formula & symmetry & case & functional & remark & result & experiment \\
\hline
Ti5C2N3 & C2/m & (100) surface, 10.1 Å film & DFT-PBEsol & - & work function 3.21 eV & - \\
AlGaP2 & R3m, No. 160 & - & DFT-PBEsol & - & lattice constant a 3.857 Å; lattice constant c 18.90 Å; density 3.246 g/cm³; mean distance to the nearest neighbour 2.361 Å; shortest distance between two atoms 2.360 Å & - \\
HgZnPd6 & P-6m2, No. 187 & - & DFT-PBE & doubtful & density of states within about 0.4 eV of the Fermi level 0.805 states/eV per atom & - \\
Bi2Sb2S3Te3 & C2/m, No. 12 & - & PBE+D3(BJ) & - & lattice constant a 19.66 Å; lattice constant b 4.122 Å; lattice constant c 7.166 Å; density 6.552 g/cm³; mean distance to the nearest neighbour 2.831 Å; β of the conventional cell 95.45 ° & - \\
orthorhombic barium iodide (001) surface & Pnma, No. 62 & slab thickness = 10.6 Å & DFT-PBEsol & - & electron affinity 2.72 eV & - \\
cuprostibite (dicopper antimonide) & - & (001) face, slab thickness = 18.5 Å & DFT-PBE & - & mean distance to the nearest neighbour 2.614 Å; distance between the film's outermost nuclei 16.18 Å; shortest distance between two atoms 2.538 Å & - \\
TaHfTe4 & P2/m, No. 10 & I dopant on a Te site (I_{Te}) (next to 1 Hf and 2 Ta), 25% I-doped & optB88-vdW & - & density of states within about 0.4 eV of the Fermi level 0.657 states/eV per atom & - \\
silver aluminium sulfide (11-20) surface & P3m1, No. 156 & slab thickness = 12.2 Å & DFT-PBE & - & electron affinity 4.35 eV & - \\
Cs4NF (010) surface & C2/m, No. 12 & slab thickness = 9.0 Å & WC & doubtful: it includes the strain energy of another functional's geometry & surface energy 0.18 J/m2 & - \\
Nb2S3Te & P3m1, No. 156 & neutral Te vacancy (V_{Te}), 24-atom supercell, referenced to the pure elements & PBE+D3(BJ) & - & formation energy 1.46 eV & - \\
Bi2Te3 & R-3m & sheet, 3 layers & PBE+D3(BJ) & - & electron affinity 4.44 eV & Bi2Te3 (R-3m): electron affinity 5.2 eV \\
MoWSSe3 & P3m1, No. 156 & neutral Mo on the W site (Mo_{W}), 24-atom simulation cell & DFT (LDA) & - & calculated widest gap near the Fermi level 0.748 eV; calculated gap between filled and empty levels 0.748 eV & - \\